Calculated properties

the gas-phase protolysis WHCp2I + HI → WCp2I2 + H2
functional: ωB97X-D3(BJ)
reaction entropy ΔSr (298 K, 1 bar): -37.1 J/(mol K)
ZPE correction to ΔH_rxn: -5.9 kJ/mol

a Si dangling bond (backed by two Si and one O) with Al in place of the Si near the interface of SiO2 on Si0.75Ge0.25(001) strained to Si, 0.8 Å into the Si0.75Ge0.25 from interface 2
functional: HSE06
remark: one site in one model
total spin moment in charge state 0: 0.00 μB
nearest-neighbour distance of the Al atom (Al–O), q = 0: 1.685 angstrom
IAO partial charge on Al (charge state 0): 0.76 e

Si-O scission by OH⁻(aq) in Si(OH)3-OSn(OH)3 (Sn silicate cluster), 3 further explicit waters, etchant at 1 mol/L, associative path
functional: r²SCAN-D4/SMD//B3LYP-D4
remark: this method missed its lab check; includes the metal's uptake of water; the metal may hold too few waters; forms with a further bridge, which can be much lower, were left out
ΔGRC relative to isolated reactants (T = 25 °C): -109.1 kJ/mol
Gibbs energy of activation for TS1 measured from the separated reactants (Si-O formation and H transfer, 25 °C): -38.9 kJ/mol
free energy ΔG of the reaction intermediate referenced to infinitely separated reactants (adduct, 25 °C): -58.8 kJ/mol
Gibbs free energy change ΔG on going from the separated reactants to the second TS (Si–O scission) at 25 °C: -51.7 kJ/mol
ΔG of the product complex vs. separated reactants (25 °C): -97.5 kJ/mol

rearranged bare monoclinic ZrO2(001) after adsorption of 2.8 HF/nm², 1.07 nm² cell
functional: HSE06//r²SCAN+rVV10
remark: a rebuilt layer, which a real surface needn't reach
highest occupied state of the slab's upper half relative to the vacuum level: -8.39 eV
LUMO energy of the top half of the slab with respect to the vacuum level: -2.70 eV

RuSi (ruthenium monosilicide) (#221), in hydrostatic tension
functional: RPBE
remark: past the first instability in r2SCAN
negative pressure −P at an average linear strain of 18%: 35.3 GPa

AlN (aluminium nitride) (#186), Al-site Sc at a c-type TSD, Burgers vector [0001], line along [0001], lowest core structure found, one defect per 10.0 Å of line
functional: r2SCAN
dNN(Sc), bulk, q = 0: 2.04 angstrom
net charge on the scandium atom from Löwdin population analysis, for the bulk defect with total charge 0: 1.18 e
relaxation volume in the bulk, charge state 0: 7.1 Å^3

HfZrO4 (Pc), N on O's site, on the O site with 2 Hf + 1 Zr neighbours at a mean 2.11 Å, net spin 0 μB at charge +1 and 1 μB at charge 0
functional: r2SCAN
remark: a lower electronic state was found; one charge is never the lowest (negative U); from an extrapolated curve; such values missed their lab check
Franck–Condon shift dFC in charge state 0, from the geometry of charge state +1: 4.04 eV

rutile TiO2 with 1 Ti replaced by Bi and 1 interstitial hydrogen in a supercell of 16 formula units, lowest arrangement found, stress-free, space group P1, the ideal rutile cell's axes a ≤ b
functional: r²SCAN+rVV10
remark: not checked against measurements; the rutile cell can't hold a distortion that may lower it
a: 4.596 angstrom
b: 4.675 angstrom
c-axis lattice constant: 2.998 angstrom
volume per f.u.: 32.21 Å^3
maximum lattice angle deviation from 90°: 1.0 deg

Ta5N6 (#193), O at an interstitial site, under 1 bar of O2, if no compound forms
functional: r²SCAN+rVV10 on rescaled r²SCAN geometries
remark: not checked against measurements; the real crystal is probably full of vacancies, unlike this ideal one
log10 of the oxygen solubility (atoms per host atom) at 100 °C: -13.6
log10 of the oxygen solubility (atoms per host atom) at 400 °C: -9.8
log10 of the oxygen solubility (atoms per host atom) at 800 °C: -8.0

amorphous In-Ga mixed oxide with a molar In-to-Ga ratio of 2:1, O atom (bonded to 2 In and 1 Ga; 3.40 Å from the defect) at interstitial H (charge +1; as a hydroxyl; nearest metals In at 2.5 Å, In at 2.6 Å, In at 2.8 Å, Ga at 2.8 Å and In at 3.1 Å)
functional: r2SCAN
remark: not checked against measurements; a learned potential made the glass; without the cell's charged background, about 0.2 eV higher per unit of positive charge; with the core hole its sign may differ
initial-state O 1s core-level binding energy shift relative to the O average in the defect-free film: 0.10 eV
initial-state chemical shift of the O 1s XPS binding energy from the same atom's defect-free value: 0.18 eV

amorphous phase of Zn2SiO4, reaction Si-O + HCl → Si-Cl + H-O of one molecule with one Si-O bond, at one 1.61 Å bond picked as typical, with the attacked Si bonded to 4 O, and the leaving O to 1 Si and 2 Zn at angles of 108° and 143° to the bond
functional: PBE0-D3(BJ) on r²SCAN+rVV10 geometries
remark: the same calculation in r2SCAN+rVV10 missed its lab check on reaction energies; a learned potential made the glass; other bonds change too; the search is unsure in glasses with a metal; the molecule falls apart with no barrier; the attacked bond doesn't fully break; includes a lasting rearrangement of the glass
energy of the product minus that of the free molecule plus the empty glass: 0.88 eV

ML MoS2:F (F in place of S, 2.9 per nm²), recoil ejection of MoF from the surface, kick along the outward normal to the group MoF as a whole with ligands that it shared with its neighbours, which has 3 Mo-S, 2 Mo-F and 1 F-Mo bonds to the surface and whose Mo lies 1.51 Å below the highest atom, 1.40 nm² cell at 0 K, one trajectory after a recoil of 11.29 eV, the departing fragment being the kicked atoms with any ligands that hung on them, less any that have broken away
functional: r²SCAN molecular dynamics
kinetic energy associated with the fragment's normal velocity at 13.73 fs: 7.83 eV
kinetic energy associated with the fragment's normal velocity at 28.15 fs: 4.97 eV
kinetic energy associated with the fragment's normal velocity at 46.95 fs: 4.10 eV
kinetic energy associated with the fragment's normal velocity at 65.55 fs: 3.60 eV
kinetic energy associated with the fragment's normal velocity at 88.39 fs: 3.19 eV
kinetic energy associated with the fragment's normal velocity at 108.01 fs: 3.03 eV